Within MACE-MPA-0 (machine-learned potential), neutral Cd_Te (site 6 of 6) in ordered Cd0.5Hg0.5Te (P3m1, trigonal) (vs. pure elements, 36 atoms/cell) is found to have an energy of formation of 1.70 eV. Within DFT-LDA, Cr2Sr3O8 (C2, monoclinic) is found to have an electronic DOS in a window of about ±0.4 eV centered on the Fermi energy of 0.392 states/eV per atom, a spin polarization around the Fermi energy of 92.11 % and a largest atomic spin magnetic moment of 0.825 μB. A film with its surfaces parallel to the (100) planes of Pt5Ti (t ≈ 10 Å, outermost Pt atoms replaced with Co) was studied in DFT (PBEsol) (remark: doubtful), where its workfunction equals 4.36 eV. Ir_Pt in L12 Pt3Mn (x_Ir = 8.33%) was studied in HSE06 hybrid DFT, where its electronic DOS in a window of about ±0.4 eV centered on the Fermi energy equals 0.498 states/eV per atom, its spin polarization around the Fermi energy equals 13.85 %, its total magnetic moment per cell equals 18.75 μB and its largest atomic spin magnetic moment equals 4.284 μB. Cu substituting for Pd (next to 8 Pd and 4 Te) in Pd5Au2Te (C2/m) (1 in 20) was studied in r2SCAN meta-GGA, where its unit cell dimension a equals 5.915 Å, its unit cell dimension b equals 5.918 Å, its lattice constant c equals 8.008 Å, its avg. dopant–NN distance (12 neighbors) equals 2.805 Å and its change in cell volume per atom equals -0.445 %. Within r²SCAN+rVV10, neutral N_i in Ti3GeN (Cmcm, orthorhombic) (30-atom host supercell) is found to have an electronic DOS in a window of about ±0.4 eV centered on the Fermi energy of 0.496 states/eV per atom. Within r²SCAN+SOC, As_Ru in hcp ruthenium (P6_3/mmc, hexagonal) (substituted fraction x = 1/36) is found to have an electronic DOS in a window of about ±0.4 eV centered on the Fermi energy of 0.819 states/eV per atom. Cu_Au in Au2YMg2 (I4/mmm, tetragonal) (substituted fraction x = 1/10) was studied in HSE06 hybrid DFT, where its substitution energy E_sub equals 1.20 eV. Within SevenNet-l3i5 (machine-learned potential), CuAgCs2BrCl5 (Fmm2, orthorhombic) is found to have a transverse sound velocity vt of the polycrystalline aggregate of 1.325 km s⁻¹ and a Debye characteristic temperature from elastic data of 141.2 K. A film with its surfaces parallel to the (11-20) planes of PdScSi (thickness ≈ 11 Å, indices referred to the ordered cell, Au substituted for the outermost Pd) was studied in HSEsol, where its electronic DOS in a window of about ±0.2 eV centered on the Fermi energy equals 0.389 states/eV per atom. SnIn3AuSb (Pmm2, orthorhombic) was studied in HISS, where its electronic DOS in a window of about ±0.4 eV centered on the Fermi energy equals 0.419 states/eV per atom. Within WC, the (100) face of Pt2FeTi (I4/mmm, tetragonal) (3.8-Å-thick slab) (remark: doubtful) is found to have a total magnetic moment per atom of 0.63 Bohr magnetons per atom.